Ag2InI5 (C2) / HSE06 hybrid DFT / computed Eg: 2.33 eV
trigonal Li3Te2 (P-3m1, no. 164) / r2SCAN meta-GGA / computed Eg: 0.94 eV
monoclinic WSc3N5 (C2/c, no. 15) / r2SCAN meta-GGA / computed Eg: 0.12 eV
orthorhombic NaYC2O6 (Pmc21, no. 26) / HSE06 hybrid DFT / computed Eg: 5.78 eV
monoclinic NbMg2N3 (P21/c, no. 14) / r2SCAN meta-GGA / computed Eg: 1.62 eV
akimotoite (MgSiO3) (R-3, no. 148) / DD-r2SCANH / computed Eg: 10.26 eV; vs measured: MgSiO3 (enstatite, Pbca): band gap 8.8 eV (300 K, normal-incidence specular reflectance)
monoclinic Ta2S5 (C2/m, no. 12) / rev-vdW-DF2 / computed Eg: 0.40 eV
triclinic GaInFe3O6 (P1, no. 1) / r2SCAN+U / computed Eg: 0.26 eV
trigonal MgSrPF (P-3m1, no. 164) / r2SCAN meta-GGA / computed Eg: 1.80 eV
rhombohedral PdLu6Ba6Rb8Te7O42 (R-3, no. 148) / HSE06 hybrid DFT / computed Eg: 1.57 eV
orthorhombic Mn3C2 (Cmcm, no. 63) / r2SCAN meta-GGA / computed Eg: 0.00 eV
InSnSiSb (Pc) / r2SCAN+rVV10 (remark: without spin-orbit coupling) / computed Eg: 0.10 eV
SrCaTiO4 (P4/nmm) / HSE06 hybrid DFT / computed Eg: 3.48 eV
monoclinic InRhO4H2 (Pm, no. 6) / r2SCAN+rVV10 / computed Eg: 1.74 eV
tetragonal LiNaS (P4/nmm, no. 129) / HSE06 hybrid DFT / computed Eg: 4.20 eV
monoclinic VNi3O5 (P21/m, no. 11) / r2SCAN+U / computed Eg: 1.63 eV
chalcopyrite MgSiP2, start: r²SCAN / GW (G₀W₀@r2SCAN) / computed Eg: 2.34 eV; vs measured: band gap 2.03 eV (chalcopyrite)
orthorhombic Y9Sb7O24 (Cmm2, no. 35) / r2SCAN meta-GGA / computed Eg: 2.93 eV
monoclinic Au3MoP2 (Cm, no. 8) / r2SCAN+rVV10 / computed Eg: 0.00 eV
orthorhombic Mn3CuLa4P3O4Te (Pmm2, no. 25) / HSE06 hybrid DFT / computed Eg: 1.19 eV
pseudobrookite-type TiAl2O5 / HSE06 hybrid DFT / computed Eg: 4.84 eV
AlOsO4 (Cmmm) / HSE06 hybrid DFT / computed Eg: 0.00 eV
monoclinic Ni3GdO6 (P21/c, no. 14) / r2SCAN+U / computed Eg: 0.33 eV
tetragonal NiMn2MgAs2 (P-4m2, no. 115) / r2SCAN meta-GGA / computed Eg: 0.00 eV